α-cristobalite SiO₂(101) surface with 4.9 single silanol groups per nm², band of the bend of OH bonded to Si (mixed with the Si-O stretch of OH bonded to Si; motion of the slab's own bonds; the lower in wavenumber of 2 such; 2 modes per cell) at the reacting site after the step Hf-O-H* + HfCl4 → Hf-O-HfCl3* + HCl (earlier: HfCl4 binds at O-H and loses Cl as HCl, then H2O replaces the grafted group's Cl with OH, releasing HCl (three times)), slab model with a cell area of 1.6 nm²
functional: r2SCAN+rVV10
remark: the product may have lower forms
share of the named motion in the band: 65 %